First-principles data

the tantalum molybdenum chromium nitride TaMo2CrN2 (P4mm) was studied in r2SCAN meta-GGA, where its DOS near EF (about ±0.4 eV) equals 0.383 states/eV per atom, its spin polarization near EF equals 13.40 % and its largest local magnetic moment (spin contribution) equals 2.416 μ_B.